{"compound": "Hf4AlAsN2", "space_group": "P-6m2", "method": "r2SCAN meta-GGA", "interband contribution to ε2 at 0.5 eV": 44, "interband contribution to ε2 at 0.75 eV": 36, "interband contribution to ε2 at 1 eV": 37, "interband contribution to ε2 at 1.25 eV": 29, "interband contribution to ε2 at 1.5 eV": 26, "interband contribution to ε2 at 2 eV": 20}
{"compound": "GaNTi6", "space_group": "R-3", "method": "r2SCAN meta-GGA", "bulk modulus K [GPa]": 137}